First-principles data

## pseudomorphic Zn/MgO(100) with a clean substrate surface
PBEsol results
remark: the same calculation in r2SCAN+rVV10 missed its lab check on wetting
energy per atom to add monolayer 1 from the unstrained bulk metal (negative if it wets): 0.78 eV
energy per atom to add monolayer 2 from the unstrained bulk metal: 0.12 eV
energy per atom to add monolayer 3 from the unstrained bulk metal: 0.09 eV
change in surface energy from the first monolayer, against the bulk metal: 1.43 J/m²
binding energy per atom of the first monolayer against free atoms (positive if bound): 0.80 eV

## pseudomorphic Ag on Rh(111)
rev-vdW-DF2 results
remark: the same calculation in r2SCAN+rVV10 missed its lab check on wetting
energy per atom to add monolayer 1 from the unstrained bulk metal (negative if it wets): -0.20 eV
energy per atom to add monolayer 2 from the unstrained bulk metal: 0.10 eV
energy per atom to add monolayer 3 from the unstrained bulk metal: 0.13 eV
change in surface energy from the first monolayer, against the bulk metal: -0.51 J/m²
binding energy per atom of the first monolayer against free atoms (positive if bound): 2.97 eV
energy per atom to bury the first monolayer under the substrate's top layer: 0.76 eV